gas-phase conversion of W(NH$_{2}$)Br$_{4}$ to W(NH$_{2}$)$_{2}$Br$_{3}$ via protonolysis by NH$_{3}$ with release of HBr by ωB97X-D3(BJ) → W-N distance (new bond in the first product) 1.93 Å, W-N Mayer bond order (new bond in the first product) 1.29, Hirshfeld charge on the W in the first product 0.51 e, H-Br distance (new bond in the second product) 1.42 Å, H-Br Mayer bond order (new bond in the second product) 0.99
homogeneous gas-phase ligand-transfer reaction WOF$_{4}$ + SiH$_{3}$N(CH$_{3}$)$_{2}$ → WO(N(CH$_{3}$)$_{2}$)F$_{3}$ + SiH$_{3}$F by ωB97X-D3(BJ) → W-N distance (new bond in the first product) 1.90 Å, W-N Mayer bond order (new bond in the first product) 1.28, Hirshfeld charge on the W in the first product 0.88 e, Si-F distance (new bond in the second product) 1.61 Å, Si-F Mayer bond order (new bond in the second product) 1.06, Hirshfeld charge on the Si in the second product 0.43 e